Computed values

a-InGaZnO₄ (cooling rate 3 K/ps), O atom (neighbours Ga at 1.81 Å (which has 4 O), Zn at 1.94 Å (5 O), Zn at 1.99 Å (3 O); 2.85 Å from the defect) at an O vacancy (charge 0; the missing O was bonded to 1 In, 1 Ga and 1 Zn; nearest metals In at 1.7 Å, Zn at 2.0 Å, Ga at 2.1 Å, Zn at 2.8 Å and Ga at 3.1 Å), 1 eV broadening, energies calibrated against the measured ZnO peak
functional: r²SCAN with half a core hole
remark: such values missed their lab check; a learned potential made the glass; it may ionize in a larger cell
O K-edge absorption onset at a cross section of 0.25 Mb: 531.57 eV
intensity-weighted mean energy of the O K-edge absorption (528–548 eV): 538.88 eV
O K-edge XAS peak position (1st of 3 peaks): 535.6 eV
energy position of oxygen K-edge XANES peak 2 of 3: 540.2 eV
oxygen K-edge NEXAFS peak position (3rd peak out of 3): 542.3 eV